Compound; Symmetry; System; Functional; Remark; Result
HfTiTe4; Imma; (110) facet, 8.3 Å thin film; WC; -; work function 5.0 eV
Ba2Zr6O13; C2/m; neutral Ba-site vacancy, relative to the pure elements, supercell of 42 atoms; GGA-PBEsol; -; formation energy 1.4 eV
MgCd4S5; R3m; (11-20) surface, 4.1 Å film; HSE; -; surface energy 0.4 J/m²
CaAuAl; Pnma; neutral Ca antisite on the Au site, relative to the pure elements, supercell of 24 atoms; BEEF-vdW; doubtful: it includes the strain energy of another functional's geometry; formation energy 3.6 eV
BiSbTe3; Pmn21; -; PET-MAD-S 1.6+D3(BJ) (machine-learned potential); -; formation energy -0.2 eV per atom
Ba2LaRuS3O3; Fmm2; -; SOGGA; doubtful: it includes the strain energy of another functional's geometry; formation energy -1.8 eV per atom
MgRuNiGa; F-43m; (110) surface, 6.3 Å film; r²SCAN; -; density of states within about 0.2 eV of the Fermi level 0.786 states/eV per atom
Ru2Ni3Pt5Pd2; Imm2; -; GGA-PBEsol; -; "density of states within about 0.4 eV of the Fermi level 1.496 states/eV per atom; shear modulus (Hill average) 103.4 GPa; Young's modulus (Hill average) 274.2 GPa; highest zone-centre vibration of the computed cell 233.1 cm⁻¹; largest spin moment on one atom 0.030 μB; energy of mixing from RuPt4Pd and RuNi4Pd in the P4/mmm structure -18.52 meV/atom"
wurtzite-stannite Cu2HgGeS4; Pmn21; Sn replacing Ge, 1/4 substitution; r²SCAN; -; "lattice constant a 7.741 Å; lattice constant b 6.593 Å; lattice constant c 6.349 Å; mean distance from the doped site to its 4 nearest neighbours 2.423 Å; change in volume per atom 1.775 %"
BaGaTaO5; C2/c; Cd replacing Ga, 1/4 substitution; BEEF-vdW; -; "net spin moment of the cell 0.999 μB; largest spin moment on one atom 0.136 μB"
HfZrTaSe6; Cm; -; rVV10; -; density of states within about 0.4 eV of the Fermi level 0.375 states/eV per atom
NaBa3RuO6; R-3c; Fe replacing Ru, 1/4 substitution; GGA-PBEsol; "not the ground state; doubtful: two programs disagree under PBEsol"; substitution energy -0.2 eV
Hf2Zr2S5Se3; P3m1; As replacing S (site 5 of 5), 1/15 substitution; GGA-PBEsol; doubtful; "net spin moment of the cell 0.123 μB; largest spin moment on one atom 0.058 μB"
YHfNi; P4/nmm; -; r²SCAN; -; volume 21 Å³ per atom
ZrZn3; P63/mmc; (0001) surface, 10.8 Å film; HISS; -; work function 3.8 eV
LaAl2Si2; P-3m1; neutral interstitial N atom, relative to the pure elements, supercell of 45 atoms; LDA; doubtful: it includes the strain energy of another functional's geometry; formation energy -1.3 eV
Nb2PdS6; C2/m; -; TM; -; density of states within about 0.4 eV of the Fermi level 0.160 states/eV per atom
Pt3TaTeSe7; -; free-standing 2D crystal; r²SCAN; -; density of states within about 0.4 eV of the Fermi level 0.402 states/eV per atom
Ni3GeSi2; P21/m; neutral Ge antisite on the Ni site (next to 2 Ge, 4 Ni and 4 Si), 24-atom supercell; GGA-PBEsol; -; density of states within about 0.4 eV of the Fermi level 0.376 states/eV per atom
AgC2N2H4S; P-1; Cd replacing Ag, 1/6 substitution; r2SCAN-L; doubtful: it includes the strain energy of another functional's geometry; substitution energy 0.6 eV
Cu2O3; Fdd2; (010) surface, 14.9 Å film; HISS; -; ionization energy 8.5 eV
Sc2PAs; P4/mmm; neutral interstitial Li atom, 32-atom supercell; AM05; -; density of states within about 0.4 eV of the Fermi level 0.170 states/eV per atom
rhombohedral perovskite LaAlO3; -; Nb replacing Al, 1/8 substitution; WC; -; "net spin moment of the cell 2 μB; largest spin moment on one atom 1.128 μB"
RhPt4Pd7; P-3m1; -; LDA; -; density of states within about 0.4 eV of the Fermi level 1.687 states/eV per atom